First-principles data

r2SCAN meta-GGA run on Sc6AsS5 (C2/m), (0 1 0) face, 16.5 Å thick film finished: work function = 2.85 eV
HSE06 hybrid DFT run on SrAuAs (I41md), (100) surface, 8.8 Å film (remark: doubtful: this k-mesh is coarse for a metal) finished: work function = 3.09 eV
HSE06 hybrid DFT run on CaPtAl (Pbcm), (0 1 0) face, 3.8 Å thick film (remark: doubtful) finished: work function = 3.29 eV
HSE06 hybrid DFT run on Ag2TcBr6, Zn substitutional on Ag (Zn_Ag) in a sheet, sublattice concentration 1/8 (remark: doubtful: the cells may differ in a second way, such as a distortion that only some of them made, so their differences needn't come from the stated change) finished: work function = 6.41 eV
r2SCAN meta-GGA run on In3Se4, nanosheet finished: work function = 5.11 eV
vdW-DF2 run on Np2Ni2In (P4/mbm), (100) surface, 7.0 Å film (remark: not the ground state) finished: work function = 3.55 eV
DFT (PBEsol) run on Sr2Cu6As5 (I4/mmm), (1 0 1) face, 4.1 Å thick film finished: work function = 3.78 eV
DFT (PBEsol) run on CoPt3Ni2 (Cmmm), (010) surface, 17.0 Å film finished: work function = 5.38 eV
TM run on ScZrSe (P4/nmm), (1 0 1) face, 10.4 Å thick film finished: work function = 3.57 eV
DFT-LDA run on LaZn2GaGe (Imm2), (0 1 0) face, 6.4 Å thick film finished: work function = 4.19 eV
DFT (PBEsol) run on MgPtPd4 (Cmmm), (1 0 0) face, 7.8 Å thick film finished: work function = 4.81 eV
rVV10 run on CaIrSn, (100)-oriented slab, thickness ≈ 11 Å, indices referred to the ordered cell, La substituted for the outermost Ca finished: work function = 3.34 eV
DFT-LDA run on Pd2Al (Pnma), (0 0 1) face, 15.6 Å thick film finished: work function = 4.79 eV
DFT (PBEsol) run on PtPd8 (I4/mmm), (0 0 1) face, 5.8 Å thick film finished: work function = 5.30 eV
BEEF-vdW run on Sc2BiTe (R-3m), (11-20) face, 4.2 Å thick film finished: work function = 3.84 eV
DFT (PBEsol) run on NbIr (P21/m), (001) surface, 14.6 Å film finished: work function = 4.08 eV
optPBE-vdW run on Pd2Te2SeS, B substituting for Se in a sheet, 1 in 4 (remark: doubtful) finished: work function = 6.25 eV
HSE06 hybrid DFT run on Y2ScGe2 (P4/mbm), (1 0 0) face, 3.6 Å thick film finished: work function = 3.00 eV
DFT (PBEsol) run on ZnWN2 (P63/mmc), (11-20) face, 4.3 Å thick film finished: work function = 4.14 eV
DFT (PBEsol) run on Ta6WMo (I4/mmm), (100) surface, 4.6 Å film finished: work function = 4.68 eV
DFT (PBEsol) run on Y6PSe3S2 (C2/m), (0 1 0) face, 5.9 Å thick film finished: work function = 2.68 eV
DFT (PBEsol) run on MgTeMoO6, Ta substitutional on Mo (Ta_Mo) in a sheet, sublattice concentration 1/4 (remark: doubtful: the cell isn't fully relaxed) finished: work function = 7.72 eV
WC run on full-Heusler MgPd2Sb, (1 1 0) face, 11.4 Å thick film finished: work function = 4.33 eV
HSE06 hybrid DFT run on TaNbC2 (I41/amd), (1 0 1) face, 11.9 Å thick film finished: work function = 3.67 eV